Formula, Case, Theory, Remark, Result
amorphous In-Ga-Zn oxide (In:Ga:Zn = 2:1:1), "Zn atom (neighbours O at 1.98, 2.01, 2.08 and 2.12 Å; H at 1.68 Å; nearest metal Zn at 2.74 Å; 1.68 Å from the defect) at an O vacancy holding one H (charge -1; as H on metal; the missing O was bonded to 1 In, 1 Ga and 1 Zn; nearest metals Ga at 1.5 Å, In at 1.9 Å, Zn at 2.4 Å, Ga at 3.4 Å and Ga at 3.6 Å)", r2SCAN meta-GGA, "not checked against measurements; a learned potential made the glass; it may ionize in a larger cell; metals trap two of the electrons, and in HSE06 such forms are almost never as stable as charge +1; without the cell's charged background, about 0.2 eV higher per unit of positive charge; with the core hole its sign may differ", initial-state Zn 1s core-level binding energy shift relative to the Zn average in the defect-free film -0.13 eV; initial-state Zn 1s core-level binding energy shift relative to the same atom in the defect-free structure 0.15 eV
MoOCl4* + SiI3* → MoOCl3* + SiClI3* on Mo/Si-terminated t-MoSi2(110), -, harmonic transition-state theory on optB88-vdW//rev-vdW-DF2, "the same calculation in rev-vdW-DF2 missed its lab check on barriers; close to its periodic image, so may depend on the cell's size", "lg(kf/s⁻¹) at 200 °C, site-normalised, unit coverages 1.9; lg(kf/s⁻¹) at 300 °C, site-normalised, unit coverages 3.6; lg(kf/s⁻¹) at 400 °C, site-normalised, unit coverages 4.8; log10 kb (s⁻¹ per site, unit coverages) at 300 °C 1.5"